Calculated properties

When monoclinic Y2CrCoSi2C (Cm) is calculated with r²SCAN, the quadrupole coupling size (Co) is 20.8 MHz, the highest NQR line (Co) is 4.37 MHz, the field gradient Vzz (C) is -2.89 ×10²¹ V/m² and the field gradient's asymmetry (C) is 0.41.
When Cu3O2(AsF6) (C2/m) is calculated with r²SCAN+U+rVV10, the quadrupole coupling size (O) is 4.41 MHz and the highest NQR line (O) is 1.31 MHz.
When rhombohedral Sr7Zr(BO3)6 (R-3) is calculated with r²SCAN, the quadrupole coupling size (B) is 2.60 MHz and the highest NQR line (B) is 1.33 MHz.
When hexagonal HfCuGe (P6_3/mmc) is calculated with r²SCAN, the quadrupole coupling size (Cu) is 3.11 MHz, the highest NQR line (Cu) is 1.55 MHz, the field gradient Vzz (Ge) is 3.69 ×10²¹ V/m², the field gradient's asymmetry (Ge) is 0.00, the quadrupole coupling size (Ge) is 17.5 MHz and the highest NQR line (Ge) is 2.91 MHz.
When K2SrOsO5 (Immm) is calculated with r²SCAN, the quadrupole coupling size (Sr) is 40.6 MHz and the highest NQR line (Sr) is 6.63 MHz.
We ran r²SCAN on monoclinic La2RuCuZn (P2_1/m) and found that its quadrupole coupling size (Cu) is 21.0 MHz, its highest NQR line (Cu) is 10.7 MHz, its field gradient Vzz (Zn) is 4.26 ×10²¹ V/m², its field gradient's asymmetry (Zn) is 0.19, its quadrupole coupling size (Zn) is 12.6 MHz and its highest NQR line (Zn) is 3.74 MHz.
We ran r²SCAN+U on RbZrVF7 (Cmcm) and found that its quadrupole coupling size (Zr) is 18.4 MHz, its highest NQR line (Zr) is 5.10 MHz, its field gradient Vzz (V) is 2.41 ×10²¹ V/m², its field gradient's asymmetry (V) is 0.83, its quadrupole coupling size (V) is 3.03 MHz and its highest NQR line (V) is 0.600 MHz.
We ran r²SCAN on Sr2NbO4 (I4/mmm) and found that its quadrupole coupling size (Nb) is 30.1 MHz and its highest NQR line (Nb) is 5.01 MHz.
When orthorhombic SrAlAs (Pnma) is calculated with r²SCAN+rVV10, the quadrupole coupling size (Al) is 9.37 MHz, the highest NQR line (Al) is 2.71 MHz, the field gradient Vzz (As) is 13.8 ×10²¹ V/m², the field gradient's asymmetry (As) is 0.23, the quadrupole coupling size (As) is 104 MHz and the highest NQR line (As) is 52.3 MHz.
We ran r²SCAN on cubic Th3Ni3Sn4 (I-43d) and found that its quadrupole coupling size (Ni) is 1.16 MHz, its highest NQR line (Ni) is 0.579 MHz, its field gradient Vzz (Sn) is 4.99 ×10²¹ V/m² and its field gradient's asymmetry (Sn) is 0.00.
When orthorhombic Ni14ZnAl (Amm2) is calculated with r²SCAN, the quadrupole coupling size (Al) is 3.43 MHz and the highest NQR line (Al) is 1.02 MHz.
We ran r²SCAN on trigonal BaEuAl4O8 (P-31m) and found that its quadrupole coupling size (Eu) is 266 MHz, its highest NQR line (Eu) is 79.7 MHz, its field gradient Vzz (Al) is 0.46 ×10²¹ V/m², its field gradient's asymmetry (Al) is 0.00, its quadrupole coupling size (Al) is 1.62 MHz and its highest NQR line (Al) is 0.486 MHz.